Cs3TbF6 (space group Fm-3m, #225) was studied in PBEsol, where its magnetic moment per atom equals 0.6 μB/atom.
NpO2F2 (neptunyl difluoride) (space group R-3m, #166) was studied in rVV10+SOC, where its magnetic moment per atom equals 0.2 μB/atom.
Within HISS, Fe5Co2Ni (space group R3m, #160) is found to have a magnetic moment per atom of 2.4 μB/atom.
IrCo2 (space group P-3m1, #164) ((0001) in-plane biaxial strain of +0.8%) was studied in PBEsol, where its magnetic moment per atom equals 0.0 μB/atom.
Within MS-B86bl, DyPtPb (space group F-43m) (on the lattice of DyAuPb) is found to have a magnetic moment per atom of 1.7 μB/atom.
FeCo3Ag (space group Cmcm) was studied in HISS, where its magnetic moment per atom equals 1.8 μB/atom.
MnSn2 (space group I4/mcm) (+2.4% biaxial strain in the (110) plane) was studied in optB88-vdW, where its magnetic moment per atom equals 0.9 μB/atom.
MnN2Se2 (space group P-3m1, #164) ((0001) in-plane biaxial strain of +1.5%) was studied in PBEsol, where its magnetic moment per atom equals 0.6 μB/atom.
Within rev-vdW-DF2, Ti2Re2S7Se (space group P3m1, #156) (at p = 2 GPa) is found to have a magnetic moment per atom of 0.0 μB/atom.
UCoP2 (space group P4/nmm, #129) (+3% uniaxial strain parallel to [001]) was studied in MGGAC (remark: doubtful), where its magnetic moment per atom equals 0.2 μB/atom.
Ba3Sc2Cr2As2O5 (space group I4/mmm, #139) was studied in PBEsol, where its magnetic moment per atom equals 0.0 μB/atom.
Within B3LYP, C10H10FeN4O10 (space group P-1, #2) (at p = 4.5 GPa) is found to have a magnetic moment per atom of 0.1 μB/atom.